Simulation summary

[r2SCAN+SOC] HfCuGe2 (P4/nmm), Y substituting for Hf, 1 in 8: substitution energy = -0.06 eV
[r²SCAN] Zr2W2C3 (R-3m, #166), Hf(W) center, 1/8 substitution: substitution energy = -0.97 eV
[HSE] ilmenite ZnSnO3, Ta(Zn) center, 1/8 substitution (remark: doubtful: it includes the strain energy of another functional's geometry): substitution energy = -0.49 eV
[PET-MAD-S 1.6 (machine-learned potential)] V2W3N5 (P-6m2, #187), Ti(V) center, 1/8 substitution: substitution energy = -1.27 eV
[HSE] Au3Sb2 (P21/c), Ga substituting for Au (6-fold site), 1 in 18: substitution energy = -0.45 eV
[TM] NaAuPbTe2 (P-1, #2), Sr(Pb) center, 1/6 substitution (remark: doubtful: it includes the strain energy of another functional's geometry): substitution energy = -2.78 eV
[HSE] Ca2YPt9 (C2/m, #12), Sc(Ca) center, 1/6 substitution: substitution energy = -0.31 eV
[GGA-PBEsol] SrScPd2Al (I-4m2, #119), Sn(Al) center, 1/5 substitution: substitution energy = -0.21 eV
[GGA-PBEsol] Sr2Pd4ZnP3 (C222, #21), Au(Pd) center (site 1 of 3), 1/12 substitution: substitution energy = 0.75 eV
[rev-vdW-DF2] CaPd2Ga3 (P6/mmm), Y substituting for Ca, 1 in 6 (remark: doubtful: it includes the strain energy of another functional's geometry): substitution energy = -0.57 eV
[SG4] Pb7SnS8 (P4/mmm, #123), As(S) center (site 3 of 4), 1/16 substitution (remark: doubtful): substitution energy = 1.46 eV
[GGA-PBEsol] In6NPAs4 (Pm, #6), Se(As) center (site 2 of 4), 1/8 substitution: substitution energy = -0.47 eV
[r²SCAN] ζ′-Au5Sn, In(Au) center (next to 10 Au and 2 Sn), 1/20 substitution (remark: doubtful): substitution energy = -0.46 eV
[r2SCAN+rVV10] Cs4KLiFe2F12 (R-3m), Pb substituting for Fe, 1 in 4 (remark: doubtful: it includes the strain energy of another functional's geometry): substitution energy = 2.72 eV
[LDA] chalcopyrite ZnGeAs2, In(Ge) center, 1/10 substitution (remark: doubtful: it includes the strain energy of another functional's geometry): substitution energy = 0.06 eV
[BEEF-vdW] InGa5P3As3 (Pmm2, #25), Ge(As) center (site 1 of 2), 1/6 substitution: substitution energy = 1.22 eV
[LAK] WAl5 (P6_322, #182), Hf(W) center, 1/6 substitution (remark: doubtful: it includes the strain energy of another functional's geometry): substitution energy = 0.24 eV
[PET-OMAD-S (machine-learned potential)] HfRu3C (Pm-3m, #221), Ta(Hf) center, 1/8 substitution: substitution energy = 1.00 eV
[optPBE-vdW] Mg12RhIn3 (P4/mmm, #123), Pb(In) center (site 2 of 2), 1/6 substitution (remark: doubtful: it includes the strain energy of another functional's geometry): substitution energy = 0.05 eV
[GGA-PBEsol] Mo2C (P-31m, #162), Hf(Mo) center, 1/18 substitution (remark: doubtful): substitution energy = -1.19 eV
[LDA] HgZn2O3 (Fdd2, #43), Ga(Zn) center (site 1 of 3), 1/8 substitution (remark: doubtful: it includes the strain energy of another functional's geometry): substitution energy = -1.01 eV
[OFR2] ZrRhAl2 (P4/mmm, #123), In(Al) center, 1/16 substitution (remark: doubtful: it includes the strain energy of another functional's geometry): substitution energy = 0.99 eV
[GGA-PBEsol] CdB2GeO6 (R-3), Bi substituting for Cd, 1 in 4: substitution energy = 2.34 eV
[r²SCAN] 2H-CuAlO2 (P6_3/mmc, #194), Li(Cu) center, 1/8 substitution: substitution energy = -1.82 eV